Relaxed structures from a DFT study of Re on Si's site at the perfect 60° dislocation in Si (Fd-3m)

They can include metastable forms and reference structures, such as a clean host or a free molecule. Learned potentials proposed many of the starting structures, and made any amorphous part.

The defect in the dipole's cell (ReSi575, net moment 0.8 μB), relaxed in r2SCAN:
576
Lattice="18.2425 -18.9558 -1.0481 21.6862 18.9558 0.6063 0 0 15.3992" pbc="T T T"
Si 23.964 -0.382 -0.195
Si 17.641 -2.764 -0.055
Si 19.807 -16.197 0.011
Si 22.096 -15.4 0.026
Si 15.489 -3.603 0.01
Si 22.159 -3.535 -0.015
Si 24.387 -2.73 0.014
Si 15.44 -15.438 0.056
Si 15.618 -13.088 0.13
Si 22.269 -13.031 0.077
Si 17.828 -12.251 0.087
Si 24.544 -12.269 0.12
Si 17.892 -9.89 0.108
Si 24.601 -9.873 0.121
Si 20.107 -9.078 0.088
Si 13.502 -6.847 0.145
Si 20.072 -6.71 0.059
Si 15.646 -5.959 0.09
Si 22.289 -5.907 0.065
Si 11.305 -3.183 0.144
Si 13.529 -9.169 0.173
Si 26.858 -9.077 0.186
Si 26.872 -6.652 0.151
Si 11.33 -9.912 0.334
Si 29.145 -5.834 0.263
Si 29.198 -3.416 0.261
Si 10.897 -0.934 0.333
Si 31.578 -2.681 0.44
Si 9.133 -6.15 0.476
Si 38.779 -0.42 0.517
Si 32.18 -0.343 0.474
Si 34.465 0.381 0.531
Si 6.919 -6.795 0.593
Si 9.151 -3.864 0.589
Si 34.902 2.715 0.717
Si 4.996 -2.744 0.756
Si 30.755 3.787 0.89
Si 32.996 6.732 0.873
Si 5.433 -0.409 0.973
Si 7.709 0.309 1.043
Si 1.131 0.416 0.975
Si 30.779 6.082 0.989
Si 8.395 2.619 1.139
Si 28.601 9.852 1.118
Si 28.632 2.981 1.218
Si 10.839 3.285 1.347
Si 10.839 5.738 1.306
Si 24.294 5.939 1.336
Si 26.454 6.774 1.254
Si 13.09 9.048 1.334
Si 26.407 9.104 1.262
Si 24.304 13.075 1.339
Si 24.453 3.587 1.371
Si 17.674 5.909 1.426
Si 13.094 6.625 1.367
Si 19.883 6.713 1.412
Si 19.834 9.077 1.394
Si 15.345 9.855 1.384
Si 22.044 9.888 1.358
Si 15.396 12.249 1.394
Si 22.097 12.247 1.391
Si 17.666 13.02 1.422
Si 24.461 15.426 1.419
Si 29.204 0.75 1.526
Si 15.622 2.72 1.493
Si 22.31 2.748 1.501
Si 17.83 3.544 1.501
Si 17.834 15.389 1.478
Si 20.115 16.192 1.48
Si 13.983 -0.462 1.676
Si 27.322 -0.542 1.723
Si 20.581 -0.41 1.706
Si 16.123 0.384 1.662
Si 22.769 0.412 1.698
Si 18.731 -15.402 1.944
Si 18.778 -3.563 1.886
Si 14.386 -2.812 1.928
Si 20.969 -2.757 1.878
Si 16.489 -16.241 1.964
Si 18.915 -13.042 2.003
Si 21.157 -12.241 2.001
Si 21.219 -9.873 2.014
Si 16.799 -9.097 2.039
Si 23.458 -9.088 2.036
Si 16.751 -6.743 2.015
Si 23.431 -6.71 2.003
Si 18.938 -5.925 1.974
Si 12.372 -3.913 2.048
Si 25.585 -3.537 1.986
Si 14.573 -12.263 2.067
Si 14.614 -9.927 2.095
Si 27.979 -9.93 2.132
Si 12.44 -6.196 2.122
Si 25.67 -5.913 2.052
Si 27.879 -2.785 2.134
Si 30.26 -6.679 2.201
Si 10.235 -9.176 2.296
Si 32.539 -5.913 2.286
Si 32.685 -3.531 2.343
Si 10.235 -6.874 2.362
Si 35.007 -2.778 2.38
Si 31.341 0.658 2.426
Si 5.871 -5.967 2.54
Si 8.133 -2.954 2.549
Si 35.483 -0.441 2.453
Si 37.75 0.376 2.462
Si 5.945 -3.639 2.648
Si 33.963 3.612 2.675
Si 10.851 -0.901 2.78
Si 31.766 2.937 2.766
Si 34.056 5.939 2.771
Si 2.179 -0.388 2.901
Si 4.47 0.408 2.939
Si 8.571 -0.671 2.963
Si 4.943 2.745 2.999
Si 29.706 6.815 2.954
Si 29.696 9.119 3.02
Si 7.292 3.464 3.066
Si 7.415 5.855 3.103
Si 27.647 3.674 3.231
Si 27.547 6.01 3.169
Si 9.707 6.592 3.21
Si 25.316 9.923 3.181
Si 25.351 12.254 3.239
Si 12.146 2.619 3.326
Si 25.555 2.765 3.294
Si 14.283 5.869 3.313
Si 21.006 5.919 3.335
Si 16.516 6.687 3.34
Si 23.191 6.73 3.266
Si 16.48 9.066 3.316
Si 23.137 9.086 3.266
Si 11.978 9.864 3.26
Si 18.716 9.861 3.32
Si 18.774 12.23 3.342
Si 21.01 13.041 3.324
Si 18.994 2.745 3.442
Si 14.393 3.487 3.382
Si 21.175 3.559 3.409
Si 21.189 15.4 3.394
Si 23.432 16.231 3.369
Si 12.697 0.301 3.505
Si 26.122 0.447 3.526
Si 17.242 -0.424 3.624
Si 19.41 0.4 3.603
Si 23.947 -0.403 3.654
Si 22.13 -3.557 3.829
Si 17.651 -2.767 3.8
Si 19.803 -16.196 3.863
Si 15.458 -15.437 3.909
Si 22.089 -15.396 3.875
Si 22.263 -13.03 3.927
Si 17.835 -12.254 3.94
Si 20.104 -9.086 3.938
Si 20.061 -6.72 3.907
Si 15.651 -5.958 3.945
Si 22.276 -5.926 3.913
Si 15.501 -3.602 3.855
Si 11.23 -3.002 3.857
Si 24.351 -2.752 3.859
Si 15.625 -13.081 3.975
Si 24.539 -12.271 3.969
Si 17.891 -9.892 3.959
Si 24.593 -9.879 3.972
Si 26.853 -9.09 4.041
Si 13.521 -6.874 4.05
Si 26.853 -6.669 4.007
Si 13.546 -9.185 4.052
Si 29.122 -5.825 4.102
Si 29.133 -3.4 4.099
Si 11.34 -9.909 4.191
Si 9.144 -6.102 4.314
Si 31.546 -2.687 4.251
Si 32.15 -0.36 4.341
Si 6.928 -6.758 4.436
Si 9.145 -3.803 4.413
Si 38.791 -0.426 4.38
Si 34.452 0.387 4.382
Si 5.02 -2.746 4.62
Si 34.921 2.725 4.573
Si 33.012 6.738 4.729
Si 1.12 0.419 4.824
Si 30.8 3.78 4.754
Si 30.798 6.078 4.843
Si 5.528 -0.42 4.863
Si 7.875 0.288 4.98
Si 8.426 2.624 5.001
Si 28.601 9.889 4.964
Si 26.424 6.847 5.055
Si 26.396 9.161 5.083
Si 28.704 2.961 5.211
Si 10.854 3.291 5.207
Si 24.45 3.569 5.221
Si 10.844 5.741 5.164
Si 24.296 5.933 5.175
Si 13.1 6.618 5.228
Si 13.096 9.035 5.202
Si 19.833 9.077 5.241
Si 15.35 9.842 5.245
Si 22.04 9.898 5.192
Si 22.096 12.256 5.235
Si 24.308 13.077 5.184
Si 15.608 2.72 5.337
Si 22.299 2.749 5.34
Si 17.82 3.539 5.344
Si 17.668 5.907 5.274
Si 19.878 6.71 5.256
Si 15.406 12.23 5.261
Si 17.673 13.009 5.28
Si 17.85 15.375 5.343
Si 24.474 15.429 5.276
Si 20.123 16.187 5.337
Si 13.856 -0.505 5.498
Si 20.563 -0.415 5.543
Si 16.025 0.374 5.494
Si 22.727 0.408 5.52
Si 27.261 -0.336 5.586
Si 18.776 -3.571 5.741
Si 20.961 -2.762 5.729
Si 16.498 -16.235 5.823
Si 18.739 -15.403 5.803
Si 18.941 -5.93 5.828
Si 12.303 -3.739 5.813
Si 25.557 -3.51 5.831
Si 14.392 -2.813 5.768
Si 18.918 -13.042 5.86
Si 14.588 -12.278 5.924
Si 21.159 -12.241 5.857
Si 21.218 -9.872 5.868
Si 16.804 -9.097 5.892
Si 23.458 -9.085 5.889
Si 16.756 -6.741 5.868
Si 23.426 -6.704 5.856
Si 12.397 -6.065 5.939
Si 25.664 -5.895 5.906
Si 27.806 -2.649 5.917
Si 14.631 -9.952 5.956
Si 27.976 -9.925 5.988
Si 10.243 -9.146 6.138
Si 30.243 -6.645 6.052
Si 32.53 -5.896 6.13
Si 10.23 -6.844 6.203
Si 32.656 -3.509 6.184
Si 34.996 -2.771 6.222
Si 35.479 -0.435 6.306
Si 37.753 0.381 6.316
Si 31.367 0.646 6.286
Si 5.89 -5.955 6.398
Si 8.197 -2.951 6.422
Si 29.082 0.887 6.351
Si 5.992 -3.625 6.512
Si 33.99 3.62 6.536
Si 31.803 2.937 6.628
Si 34.068 5.946 6.627
Si 2.152 -0.39 6.742
Si 4.427 0.417 6.755
Si 4.937 2.748 6.844
Si 29.705 6.851 6.788
Si 8.775 -0.725 6.92
Si 7.289 3.478 6.909
Si 29.702 9.15 6.859
Si 27.56 3.899 7
Si 7.412 5.864 6.951
Si 27.495 6.183 6.986
Si 25.316 9.942 7.026
Si 9.705 6.598 7.062
Si 23.175 6.765 7.084
Si 23.132 9.113 7.1
Si 11.97 9.883 7.11
Si 25.362 12.271 7.087
Si 12.152 2.589 7.186
Si 25.547 2.801 7.154
Si 14.395 3.476 7.24
Si 21.161 3.558 7.248
Si 14.284 5.859 7.172
Si 21.003 5.921 7.178
Si 16.517 6.68 7.195
Si 16.483 9.059 7.175
Si 18.719 9.857 7.173
Si 18.775 12.226 7.201
Si 21.011 13.035 7.177
Si 23.422 16.226 7.218
Si 18.984 2.746 7.284
Si 21.185 15.395 7.252
Si 17.234 -0.42 7.444
Si 12.765 0.277 7.43
Si 19.409 0.402 7.441
Si 25.958 0.447 7.407
Si 23.825 -0.399 7.494
Si 17.646 -2.761 7.648
Si 19.804 -16.2 7.723
Si 22.094 -15.401 7.733
Si 15.493 -3.597 7.713
Si 22.123 -3.553 7.684
Si 24.332 -2.732 7.715
Si 15.463 -15.439 7.772
Si 15.626 -13.087 7.839
Si 22.266 -13.032 7.782
Si 17.833 -12.252 7.795
Si 24.543 -12.268 7.825
Si 17.891 -9.891 7.813
Si 24.596 -9.872 7.827
Si 20.103 -9.084 7.792
Si 13.51 -6.833 7.847
Si 20.06 -6.719 7.763
Si 15.653 -5.95 7.792
Si 22.273 -5.921 7.768
Si 11.31 -3.178 7.845
Si 13.544 -9.151 7.874
Si 26.853 -9.071 7.893
Si 26.85 -6.642 7.859
Si 29.101 -5.75 7.94
Si 29.092 -3.287 7.926
Si 11.344 -9.881 8.036
Si 10.901 -0.93 8.033
Si 31.537 -2.649 8.097
Si 9.138 -6.141 8.178
Si 32.193 -0.338 8.217
Si 6.923 -6.781 8.296
Si 9.155 -3.857 8.29
Si 38.771 -0.421 8.253
Si 34.472 0.387 8.253
Si 34.931 2.721 8.433
Si 4.999 -2.746 8.457
Si 30.787 3.851 8.572
Si 33.021 6.77 8.571
Si 5.434 -0.41 8.673
Si 7.711 0.308 8.743
Si 1.127 0.413 8.694
Si 30.805 6.135 8.678
Si 29.021 0.954 8.813
Si 8.396 2.619 8.84
Si 28.601 9.87 8.823
Si 28.611 3.21 8.911
Si 26.396 6.896 8.921
Si 26.381 9.195 8.946
Si 10.842 3.286 9.049
Si 24.383 3.676 9.004
Si 10.84 5.739 9.011
Si 24.257 6.01 9.004
Si 22.045 9.892 9.045
Si 24.309 13.069 9.037
Si 17.677 5.908 9.126
Si 13.095 6.626 9.077
Si 19.886 6.711 9.106
Si 13.09 9.052 9.051
Si 19.838 9.075 9.092
Si 15.346 9.855 9.094
Si 15.394 12.25 9.112
Si 22.099 12.248 9.087
Si 17.667 13.019 9.132
Si 24.466 15.421 9.12
Si 15.625 2.718 9.194
Si 22.279 2.761 9.184
Si 17.832 3.543 9.199
Si 17.831 15.388 9.199
Si 20.114 16.19 9.191
Si 13.99 -0.459 9.379
Si 20.556 -0.403 9.417
Si 27.153 -0.252 9.381
Si 16.132 0.384 9.366
Si 22.729 0.424 9.414
Si 18.782 -3.562 9.594
Si 14.391 -2.809 9.632
Si 20.971 -2.749 9.591
Si 16.483 -16.241 9.689
Si 18.729 -15.401 9.658
Si 18.916 -13.04 9.712
Si 21.159 -12.234 9.707
Si 21.223 -9.864 9.719
Si 16.795 -9.099 9.743
Si 23.463 -9.069 9.741
Si 16.75 -6.744 9.72
Si 23.438 -6.684 9.709
Si 18.938 -5.924 9.681
Si 25.568 -3.466 9.687
Si 14.56 -12.27 9.77
Si 14.609 -9.933 9.798
Si 27.977 -9.914 9.837
Si 12.447 -6.189 9.824
Si 25.673 -5.86 9.761
Si 12.376 -3.906 9.751
Si 27.796 -2.553 9.801
Si 30.223 -6.594 9.9
Si 10.244 -9.158 9.998
Si 32.517 -5.871 9.982
Si 32.625 -3.482 10.045
Si 31.097 0.681 10.028
Si 10.241 -6.86 10.066
Si 34.968 -2.759 10.079
Si 5.873 -5.964 10.245
Si 35.411 -0.42 10.212
Si 37.707 0.38 10.191
Si 8.136 -2.952 10.25
Si 5.948 -3.637 10.35
Si 31.731 2.903 10.429
Si 33.933 3.596 10.369
Si 10.854 -0.899 10.479
Si 34.04 5.927 10.469
Si 2.188 -0.395 10.609
Si 4.477 0.407 10.643
Si 8.575 -0.669 10.663
Si 4.947 2.745 10.703
Si 29.717 6.838 10.651
Si 29.709 9.138 10.724
Si 7.295 3.467 10.768
Si 27.538 3.937 10.828
Si 7.418 5.86 10.806
Si 27.501 6.212 10.829
Si 25.464 2.976 10.919
Si 9.708 6.602 10.912
Si 25.312 9.937 10.903
Si 12.151 2.619 11.027
Si 14.288 5.867 11.014
Si 21.001 5.925 11.037
Si 16.522 6.685 11.043
Si 23.173 6.763 10.959
Si 16.486 9.065 11.02
Si 23.129 9.109 10.965
Si 11.963 9.916 10.954
Si 18.723 9.858 11.022
Si 18.778 12.227 11.047
Si 25.351 12.263 10.951
Si 21.017 13.033 11.028
Si 18.99 2.746 11.144
Si 14.399 3.485 11.085
Si 21.167 3.566 11.108
Si 21.194 15.393 11.099
Si 23.438 16.222 11.074
Si 12.7 0.302 11.206
Si 26.009 0.727 11.195
Si 17.244 -0.425 11.336
Si 19.412 0.403 11.323
Si 23.943 -0.34 11.378
Si 22.169 -3.514 11.542
Si 17.651 -2.77 11.506
Si 19.809 -16.195 11.566
Si 15.414 -15.44 11.617
Si 22.094 -15.391 11.577
Si 22.269 -13.023 11.629
Si 17.823 -12.252 11.643
Si 20.108 -9.072 11.641
Si 20.077 -6.702 11.611
Si 15.644 -5.967 11.648
Si 22.296 -5.89 11.621
Si 15.501 -3.608 11.558
Si 11.23 -2.999 11.559
Si 24.398 -2.681 11.599
Si 15.607 -13.087 11.68
Si 24.543 -12.258 11.67
Si 17.892 -9.889 11.662
Si 24.601 -9.862 11.674
Si 26.854 -9.059 11.741
Si 26.859 -6.627 11.71
Si 13.527 -9.207 11.754
Si 13.513 -6.89 11.752
Si 29.088 -5.709 11.802
Si 11.318 -9.945 11.891
Si 29.065 -3.226 11.864
Si 31.478 -2.616 11.95
Si 9.145 -6.098 12.017
Si 6.93 -6.758 12.141
Si 9.145 -3.8 12.116
Si 38.789 -0.427 12.079
Si 31.835 -0.255 12.108
Si 34.257 0.413 12.103
Si 5.022 -2.747 12.322
Si 34.859 2.715 12.285
Si 30.729 3.663 12.427
Si 32.968 6.693 12.425
Si 1.121 0.419 12.523
Si 30.755 5.989 12.534
Si 5.537 -0.422 12.563
Si 7.881 0.288 12.68
Si 8.431 2.625 12.7
Si 28.542 2.99 12.652
Si 28.605 9.889 12.671
Si 27.777 0.778 12.762
Si 26.425 6.86 12.802
Si 26.397 9.171 12.814
Si 10.857 3.294 12.905
Si 24.412 3.663 12.908
Si 10.847 5.745 12.861
Si 24.273 6 12.88
Si 13.099 6.63 12.918
Si 13.092 9.054 12.884
Si 19.836 9.074 12.946
Si 15.346 9.857 12.937
Si 22.046 9.889 12.908
Si 22.1 12.248 12.943
Si 24.313 13.067 12.901
Si 15.613 2.718 13.041
Si 22.294 2.771 13.047
Si 17.672 5.905 12.979
Si 19.883 6.709 12.965
Si 15.395 12.251 12.95
Si 17.668 13.016 12.974
Si 17.832 15.383 13.034
Si 24.48 15.422 12.983
Si 20.114 16.186 13.031
Si 17.827 3.537 13.052
Si 13.854 -0.508 13.201
Si 16.022 0.371 13.199
Si 20.59 -0.402 13.265
Si 22.759 0.438 13.262
Si 18.786 -3.567 13.444
Si 20.976 -2.75 13.438
Si 16.485 -16.234 13.514
Si 18.733 -15.398 13.496
Si 18.94 -5.93 13.528
Si 12.299 -3.746 13.513
Si 14.387 -2.817 13.467
Si 18.922 -13.034 13.556
Si 14.533 -12.321 13.623
Si 21.166 -12.226 13.554
Si 21.235 -9.851 13.566
Si 16.785 -9.113 13.591
Si 23.479 -9.048 13.589
Si 16.752 -6.752 13.568
Si 23.474 -6.652 13.559
Si 12.391 -6.073 13.639
Si 25.718 -5.8 13.611
Si 25.706 -3.373 13.557
Si 14.607 -9.984 13.656
Si 27.979 -9.919 13.678
Si 30.24 -6.629 13.722
Si 10.236 -9.164 13.836
Si 32.523 -5.871 13.818
Si 10.225 -6.858 13.902
Si 32.637 -3.477 13.866
Si 34.979 -2.757 13.91
Si 27.981 -2.377 13.856
Si 35.43 -0.415 13.964
Si 37.724 0.384 13.993
Si 5.888 -5.957 14.101
Si 8.194 -2.952 14.124
Si 5.99 -3.628 14.214
Si 30.794 0.495 14.162
Si 33.83 3.519 14.238
Si 34 5.866 14.325
Si 2.162 -0.39 14.433
Si 4.434 0.418 14.45
Si 31.607 2.757 14.352
Si 4.944 2.749 14.541
Si 29.707 6.812 14.484
Si 8.773 -0.727 14.621
Si 7.294 3.48 14.606
Si 7.416 5.867 14.647
Si 29.7 9.118 14.557
Si 27.606 3.75 14.674
Si 27.527 6.063 14.689
Re 28.365 -0.141 14.767
Si 25.514 2.83 14.808
Si 9.707 6.603 14.756
Si 23.188 6.751 14.828
Si 23.138 9.101 14.825
Si 11.97 9.897 14.789
Si 25.327 9.919 14.764
Si 25.367 12.255 14.807
Si 12.152 2.588 14.885
Si 14.394 3.477 14.937
Si 14.282 5.862 14.863
Si 21.009 5.923 14.892
Si 16.516 6.682 14.892
Si 16.48 9.062 14.866
Si 18.717 9.858 14.871
Si 18.772 12.226 14.893
Si 21.01 13.032 14.877
Si 21.184 15.391 14.943
Si 23.421 16.227 14.914
Si 26.111 0.513 15.005
Si 18.996 2.747 14.996
Si 21.177 3.562 14.968
Si 17.234 -0.422 15.147
Si 12.759 0.275 15.128
Si 19.412 0.401 15.148
